{"formula": "a-GaZnO (Ga:Zn = 2:1)", "case": "Ga atom (bonded to 5 O; 3.88 Å from the defect) at an O vacancy holding one H (charge +1; as H on metal; the missing O was bonded to 2 Ga and 1 Zn; nearest metals Ga at 1.7 Å, Zn at 1.8 Å, Ga at 3.0 Å, Zn at 3.3 Å and Ga at 3.5 Å)", "xc": "r2SCAN meta-GGA", "remark": "not checked against measurements; a learned potential made the glass; without the cell's charged background, about 0.2 eV higher per unit of positive charge; with the core hole its sign may differ", "initial-state Ga 1s core-level binding energy shift relative to the Ga average in the defect-free film [eV]": -0.33, "Ga 1s BE shift (initial state only, same atom, defective minus pristine) [eV]": -0.04}
{"formula": "3C-silicon carbide", "sg": "F-43m, no. 216", "case": "B_{Si}-N_{C} pair, 3C polytype, charge 0, C3v symmetry, atom: the defect's B, with 3 C as neighbours", "xc": "RPBE at r²SCAN's lattice", "largest wavenumber from the one-atom partial Hessian (rest of the lattice frozen) [cm^-1]": 732}
{"formula": "clean Al(111) single-crystal surface", "case": "ordered monolayer of the carboxylic acid C13H23F3O2 (R-COOH → RCOO* + ½ H2, R = 12,12,12-trifluorododecyl), 4.15 molecules per nm², 2 per cell", "xc": "BEEF-vdW on rev-vdW-DF2 geometries", "remark": "this kind of calculation missed its lab check; such changes were mostly too negative; a thicker slab binds a little more weakly", "work function change upon coating [eV]": -0.18}
{"formula": "SiHCl3* → SiCl3* + H* over RuSi(110) in the CsCl structure type, Ru/Si-terminated, carrying 16.5 Ru/nm²", "case": "0.97 nm² cell", "xc": "rev-vdW-DF2", "remark": "this method missed its lab check on clean surfaces' barriers; the program warned about an electronic state; the clean surface's value is doubtful; the saddle is mainly another motion than the bond's breaking", "change in apparent activation energy relative to the clean surface, both measured from the gas phase [eV]": -0.24}